Simulation summary

When orthorhombic Zn4Pd3AgBa2 in C222 is calculated with r2SCAN, the avg. distance from Pd to its 4 NNs is 2.571 Å.
When monoclinic Zn4AuPd3Sr4 in Pm is calculated with r2SCAN, the avg. distance from Pd to its 4 NNs is 2.699 Å and the avg. distance from Au to its 4 NNs is 2.771 Å.
We ran r2SCAN+rVV10 on monoclinic PdSeO3 in P2_1/m and found that its avg. distance from Pd to its 4 NNs is 2.016 Å.
We ran r2SCAN on orthorhombic Pd2CuBaO4 in Ama2 and found that its avg. distance from Pd to its 4 NNs is 2.106 Å.